formula; space group; case; theory; remark; result
Ru; P63/mmc; interstitial Cl, under 1 bar each of HCl and H2, if no compound forms; DFT (r2SCAN); "not checked against measurements; the small cell strains the interstitial, raising its energy"; "log₁₀ solubility of Cl (Cl/host atomic ratio) at 100 °C -110.9; log₁₀ solubility of Cl (Cl/host atomic ratio) at 400 °C -63.9; log₁₀ solubility of Cl (Cl/host atomic ratio) at 800 °C -42.0"
amorphous Ta2N; -; without spin; DFT (r2SCAN); "not checked against measurements; a learned potential made the glass; rough, from one cell"; bulk modulus 240 GPa
reactant-complex minimum on the gas-phase potential energy surface for the oxidative addition Mo(CO)5 + H2O → MoH(OH)(CO)5; -; singlet; ωB97X-D3(BJ); -; "entropy minus the summed entropies of the isolated reactants, all at 1 bar and 298 K -123.4 J/(mol K); total Hirshfeld charge of the reactant 1 fragment -0.19 e"
amorphous InGaZnO4 generated with a cooling rate of 270 K/ps; -; "O atom (bonded to 2 In, 1 Ga and 1 Zn; 3.55 Å from the defect) at an O vacancy (charge 0; the missing O was bonded to 2 In and 1 Zn; nearest metals Zn at 1.7 Å, In at 1.9 Å, In at 2.4 Å, Zn at 2.9 Å and Zn at 3.1 Å)"; HSE06 on r²SCAN geometries; "such values missed their lab check; a learned potential made the glass"; ¹⁷O NMR quadrupolar coupling parameter C_Q 3.19 MHz
substitutional Ga at a top-layer Al site of the Al-terminated Al3Ta(110) surface; -; -; rev-vdW-DF2; this method missed its lab check on pure metals; "substitution energy of Ga for Al (Ga referenced to gas-phase GaH3 minus 3/2 H2, Al to solid Al) -1.64 eV; E_seg (vs. equivalent site 5.3 Å deep, negative when this site is preferred) -0.35 eV"
gas-phase reaction S(NMe2) → S + NMe2; -; -; PBE0-D3(BJ); -; "S-N bond length to the leaving ligand in the reactant 1.632 angstrom; total Wiberg-Mayer bond order to the leaving ligand 1.34; k_rel (relaxed force constant) of the bond undergoing dissociation 541 N/m; sum of Bader atomic charges over the leaving ligand in the reactant -0.31 e; unrelaxed electronic dissociation energy 331 kJ mol⁻¹"
a-InGaZnO (In:Ga:Zn = 5:1:6); -; "In atom (with a share of the trapped electrons; neighbours O at 2.08, 2.16 and 2.19 Å; H at 2.24 Å; nearest metal Zn at 2.56 Å; 1.97 Å from the defect) at an O vacancy holding one H (charge -1; as H on metal; the missing O was bonded to 2 In and 2 Zn; nearest metals Zn at 1.8 Å, In at 2.0 Å, Zn at 2.3 Å, In at 2.7 Å and In at 3.7 Å)"; HSE06 on r²SCAN geometries; "such values missed their lab check, which had only other elements; a learned potential made the glass; it may ionize in a larger cell; metals trap two of the electrons, and in HSE06 such forms are almost never as stable as charge +1"; "¹¹⁵In quadrupolar coupling constant C_Q 272 MHz; η_Q 0.85"
N3Nb4; I4/mmm, tetragonal; aluminum replacing niobium, the lowest of the inequivalent sites; optB86b-vdW on r²SCAN geometries; not checked against measurements; defect formation energy of dissolved Al, chemical potentials fixed by bulk Al and bulk Nb 0.87 eV